{"compound": "L21 UNi2In", "method": "r2SCAN", "λ_dip (reflectance) [nm]": 610, "reflectance at the dip [%]": 51}
{"compound": "YPSe3S", "space_group": "P-1, #2", "method": "r2SCAN+rVV10", "elastic constant C45 [GPa]": -1.0, "elastic constant C46 [GPa]": -2.7, "elastic constant C56 [GPa]": 3.9}
{"compound": "RhPt3Sb8", "space_group": "R-3, #148", "method": "r2SCAN", "Rh 4d partial density of states at the Fermi level per eV per Rh atom": 0.14, "Pt 5d partial density of states at the Fermi level per eV per Pt atom": 0.052, "Sb 5s partial density of states at the Fermi level per eV per Sb atom": 0.015, "Sb 5p partial density of states at the Fermi level per eV per Sb atom": 0.31}
{"compound": "FeAlH3", "space_group": "Cmcm, #63", "method": "r2SCAN+rVV10", "E_hull [meV per atom]": 86, "cohesive energy [eV atom⁻¹]": 3.17, "mass density [g/cm³]": 3.95}